{"compound": "Mg12PtIn3", "space_group": "P4/mmm", "system": "Hg substituting for In (site 2 of 2), 1 in 6", "method": "rMS-RPBEl", "remark": "doubtful: it includes the strain energy of another functional's geometry", "energy of substitution [eV]": -0.38}
{"compound": "RbKCdO2", "space_group": "#107", "system": "(110) facet, 11.3 Å thick film", "method": "HSE06", "E_vac − E_CBM [eV]": 1.78}
{"compound": "BaIn4Ga3", "space_group": "#123", "system": "point defect Sr_{Ba}, 1 out of 4", "method": "r2SCAN+SOC", "energy of substitution [eV]": 0.51}
{"compound": "AgTeO3", "space_group": "#11", "system": "point defect As_{Te} (6-fold site), 1 out of 8", "method": "PBEsol", "net spin magnetic moment per cell [μ_B]": 1, "highest spin magnetic moment among all atomic sites [μ_B]": 0.139}
{"compound": "BaYMn4P4", "space_group": "#123", "system": "point defect V_{P}⁰ (4-fold site), 40-site supercell", "method": "PBEsol", "N(E) within ~0.4 eV of EF [states/eV per atom]": 0.695, "spin polarization ratio near the Fermi energy [%]": -22.06, "net spin magnetic moment per cell [μ_B]": 26.85, "highest spin magnetic moment among all atomic sites [μ_B]": 2.173}
{"compound": "Be2Ge2PAs3", "space_group": "#5", "method": "r2SCAN", "average electron effective mass [m0]": 0.32}
{"compound": "Ti2Ta5", "space_group": "I4/mmm", "system": "neutral C interstitial, 35-atom cell, Ta-rich", "method": "PET-OMat-S (machine-learned potential)", "remark": "doubtful: the cell's symmetry or starting geometry may have kept it from a lower structure", "defect formation energy [eV]": -0.46}
{"compound": "TlKS", "space_group": "Pnma", "method": "TASK", "average electron effective mass [m0]": 0.64}
{"compound": "Cr4VTe8", "space_group": "#164", "system": "point defect Sb_{Te} (4-fold site), 1 out of 16", "method": "PBEsol", "lattice parameter a [Å]": 7.722, "cell length c [Å]": 5.897, "average distance from the dopant site to its 4 nearest neighbors [Å]": 2.727, "relative change in volume per atom [%]": -0.692}
{"compound": "BaH2Cu3V2O10", "space_group": "#12", "system": "point defect P_{O} (site 1 of 4), 1 out of 20", "method": "optB88-vdW", "remark": "not the ground state; doubtful: it includes the strain energy of another functional's geometry", "energy of substitution [eV]": 3.65}
{"compound": "Co2NiRu5Ge2Si6", "space_group": "P1", "method": "HISS", "remark": "doubtful", "calculated bandgap energy [eV]": 0.55}
{"compound": "VCrPd14", "space_group": "#123", "system": "point defect v_{Pd}⁰ (site 2 of 5), 32-site supercell", "method": "HSE06", "N(E) within ~0.4 eV of EF [states/eV per atom]": 0.576, "spin polarization ratio near the Fermi energy [%]": 47.19, "highest spin magnetic moment among all atomic sites [μ_B]": 3.602}
{"compound": "wolframite NiWO4", "system": "(010) facet, 16.9 Å thick film", "method": "HSE06", "remark": "not the ground state", "total magnetic moment per atom [μB per atom]": 0.33}
{"compound": "YbNi4Cd", "space_group": "#216", "system": "point defect Cu_{Ni}, 1 out of 16", "method": "PBEsol", "lattice parameter a [Å]": 6.903, "average distance from the dopant site to its 6 nearest neighbors [Å]": 2.458, "relative change in volume per atom [%]": 0.467}
{"compound": "ZrSe2", "space_group": "#186", "system": "freestanding sheet, 3-layer-thick film", "method": "r2SCAN+rVV10", "hole eff. mass (directional harmonic avg.) [m0]": 0.203}
{"compound": "Bi4Si3O12", "space_group": "I-43d", "system": "Cd substituting for Bi, 1 in 8", "method": "optPBE-vdW", "remark": "doubtful: the moment doesn't fit the electron count, so bands are partly filled on this k-mesh", "net spin magnetic moment per cell [μ_B]": 0.888, "highest spin magnetic moment among all atomic sites [μ_B]": 0.053}